| compound | symmetry | functional | volume per atom [Å3/atom] |
|---|---|---|---|
| AgSbSeTe | R3m, no. 160 | r2SCAN+rVV10 | 26 |
| Ag2HgIn | Pmmn, no. 59 | r2SCAN+rVV10 | 19 |